At the r²SCAN+U level, AgNiO<sub>4</sub> (P-1, No. 2) shows a NN O–O separation of 1.43 Å, a minimum nickel–oxygen bond distance d<sub>min</sub> of 2.02 Å and a minimum silver–oxygen bond distance d<sub>min</sub> of 2.17 Å.
According to r2SCAN meta-GGA, Ca<sub>2</sub>Ir<sub>4</sub>Si<sub>3</sub>Ta (P-4m2, No. 115) has a minimum iridium–silicon bond distance d<sub>min</sub> of 2.41 Å, a minimum tantalum–iridium bond distance d<sub>min</sub> of 2.52 Å and a minimum calcium–silicon bond distance d<sub>min</sub> of 3.14 Å.
At the r2SCAN meta-GGA level, As<sub>3</sub>SbSc<sub>4</sub> (Cmmm, No. 65) shows a minimum scandium–arsenic bond distance d<sub>min</sub> of 2.72 Å and a minimum scandium–antimony bond distance d<sub>min</sub> of 2.86 Å.
At the r2SCAN meta-GGA level, ScCo3Si2 (C2/m) shows a minimum cobalt–silicon bond distance d<sub>min</sub> of 2.19 Å, a minimum scandium–cobalt bond distance d<sub>min</sub> of 2.77 Å and a minimum scandium–silicon bond distance d<sub>min</sub> of 2.81 Å.
At the r2SCAN meta-GGA level, Au<sub>2</sub>Pd<sub>3</sub>Pt<sub>2</sub> (P-1, No. 2) shows a NN Pt–Pt separation of 2.76 Å, a minimum palladium–gold bond distance d<sub>min</sub> of 2.78 Å and a NN Pd–Pd separation of 2.78 Å.
At the r2SCAN meta-GGA level, Mg3InGaO6 (R3m) shows a minimum gallium–oxygen bond distance d<sub>min</sub> of 1.92 Å, a minimum magnesium–oxygen bond distance d<sub>min</sub> of 1.95 Å and a minimum indium–oxygen bond distance d<sub>min</sub> of 2.19 Å.
At the r2SCAN meta-GGA level, Ag<sub>3</sub>Ca<sub>3</sub>P<sub>2</sub>Sb (P-62m, No. 189) shows a minimum silver–phosphorus bond distance d<sub>min</sub> of 2.68 Å, a minimum silver–antimony bond distance d<sub>min</sub> of 2.88 Å and a minimum calcium–phosphorus bond distance d<sub>min</sub> of 3.03 Å.
According to r2SCAN meta-GGA, Cu<sub>3</sub>NaS<sub>4</sub>Ti (P-43m, No. 215) has a minimum titanium–sulfur bond distance d<sub>min</sub> of 2.25 Å, a minimum copper–sulfur bond distance d<sub>min</sub> of 2.38 Å and a minimum sodium–sulfur bond distance d<sub>min</sub> of 2.61 Å.
According to r2SCAN meta-GGA, Ba<sub>2</sub>GePt<sub>3</sub>Sn<sub>4</sub> (P-4m2, No. 115) has a minimum platinum–tin bond distance d<sub>min</sub> of 2.69 Å, a minimum tin–germanium bond distance d<sub>min</sub> of 2.78 Å and a minimum barium–platinum bond distance d<sub>min</sub> of 3.57 Å.
According to r2SCAN meta-GGA, Tm10Mn13C18 (I-43m) has a NN C–C separation of 1.38 Å, a minimum manganese–carbon bond distance d<sub>min</sub> of 1.87 Å, a NN Mn–Mn separation of 2.23 Å and a minimum thulium–carbon bond distance d<sub>min</sub> of 2.44 Å.
At the r2SCAN meta-GGA level, Co4GeAs3 (Pm) shows a minimum cobalt–arsenic bond distance d<sub>min</sub> of 2.27 Å and a minimum cobalt–germanium bond distance d<sub>min</sub> of 2.32 Å.
According to r2SCAN meta-GGA, Pt<sub>5</sub>Sb<sub>2</sub>Sr (Immm, No. 71) has a minimum platinum–antimony bond distance d<sub>min</sub> of 2.57 Å and a minimum strontium–platinum bond distance d<sub>min</sub> of 3.36 Å.
According to r²SCAN+rVV10, Ag<sub>2</sub>Cl<sub>6</sub>HgRb<sub>2</sub> (R-3m, No. 166) has a minimum silver–chlorine bond distance d<sub>min</sub> of 2.45 Å, a minimum mercury–chlorine bond distance d<sub>min</sub> of 2.65 Å and a minimum rubidium–chlorine bond distance d<sub>min</sub> of 3.34 Å.
According to r²SCAN+U, MnO<sub>4</sub>V<sub>2</sub> (P2<sub>1</sub>/c, No. 14) has a minimum vanadium–oxygen bond distance d<sub>min</sub> of 1.93 Å and a minimum manganese–oxygen bond distance d<sub>min</sub> of 2.21 Å.
At the r2SCAN meta-GGA level, Ca<sub>3</sub>N<sub>6</sub>Np<sub>2</sub>U (C2/m, No. 12) shows a minimum uranium–nitrogen bond distance d<sub>min</sub> of 2.31 Å, a minimum neptunium–nitrogen bond distance d<sub>min</sub> of 2.41 Å and a minimum calcium–nitrogen bond distance d<sub>min</sub> of 2.55 Å.
According to r²SCAN+U, LaMnO<sub>6</sub>SrTi (P2/c, No. 13) has a minimum titanium–oxygen bond distance d<sub>min</sub> of 1.92 Å, a minimum manganese–oxygen bond distance d<sub>min</sub> of 1.96 Å, a minimum lanthanum–oxygen bond distance d<sub>min</sub> of 2.47 Å and a minimum strontium–oxygen bond distance d<sub>min</sub> of 2.53 Å.